Computed values

- Pd₃Ni₃Ge₂Si₂ (space group Cm, monoclinic): HSE06 D(E) averaged from about 0.2 eV below to about 0.2 eV above EF 0.283 states/eV per atom
- BaPt₂P (space group I4₁/amd, tetragonal), +4.5% biaxial strain in the (110) plane: MGGAC D(E) averaged from about 0.2 eV below to about 0.2 eV above EF 0.240 states/eV per atom
- Sr₆ZnGa (space group Cmmm, orthorhombic): r²SCAN D(E) averaged from about 0.2 eV below to about 0.2 eV above EF 0.800 states/eV per atom
- Ta₃Ag (space group Pm3̄n, cubic): OFR2 D(E) averaged from about 0.2 eV below to about 0.2 eV above EF 1.455 states/eV per atom
- Ti₂TaSn (space group P4₂/mmc, tetragonal), +2% biaxial strain in the (001) plane, other dimensions held: optB88-vdW D(E) averaged from about 0.2 eV below to about 0.2 eV above EF 1.717 states/eV per atom
- Pt₃PdCo₄ (space group P4mm, tetragonal), spins ferromagnetic: r²SCAN D(E) averaged from about 0.2 eV below to about 0.2 eV above EF 0.772 states/eV per atom, spin polarization near the Fermi level -64.68 %, largest atomic spin magnetic moment 2.226 μ_B
- Ir7Ga3 (space group C2/m), on the lattice of Co7Ga3: PBEsol (remark: doubtful: a control may not isolate what it is meant to, or may not be quite as described) D(E) averaged from about 0.2 eV below to about 0.2 eV above EF 0.517 states/eV per atom
- B11 TiAg: HSE06 D(E) averaged from about 0.2 eV below to about 0.2 eV above EF 0.243 states/eV per atom
- NbWCN (space group P3m1, trigonal): LDA D(E) averaged from about 0.2 eV below to about 0.2 eV above EF 0.453 states/eV per atom
- CoNiCuAl2 (space group P3m1), at 9 GPa: HLE17 D(E) averaged from about 0.2 eV below to about 0.2 eV above EF 0.501 states/eV per atom
- scandium disilicide (space group Cmcm, orthorhombic): r2SCAN-L D(E) averaged from about 0.2 eV below to about 0.2 eV above EF 0.406 states/eV per atom
- MgScIr₄ (space group F4̄3m, cubic): r²SCAN D(E) averaged from about 0.2 eV below to about 0.2 eV above EF 0.848 states/eV per atom